{"formula": "Cl-terminated Si(111) (initially one Cl per surface Si) with 7.8 Cl atoms per nm² replaced by F", "case": "recoil ejection of SiF from the surface, COM kick to SiF along the outward normal, E_recoil = 7.584 eV, 3 Si-Si bonds to slab, group's Si at depth 1.61 Å from topmost atom, A_cell = 1.15 nm², T = 0 K, one run", "xc": "r2SCAN molecular dynamics", "out-of-plane translational kinetic energy of the SiF group at time 9.47 fs [eV]": 6.67, "out-of-plane translational kinetic energy of the SiF group at time 20.12 fs [eV]": 4.55, "out-of-plane translational kinetic energy of the SiF group at time 33.9 fs [eV]": 2.53, "out-of-plane translational kinetic energy of the SiF group at time 50.61 fs [eV]": 1.87, "out-of-plane translational kinetic energy of the SiF group at time 69.39 fs [eV]": 1.43, "out-of-plane translational kinetic energy of the SiF group at time 92.28 fs [eV]": 1.08}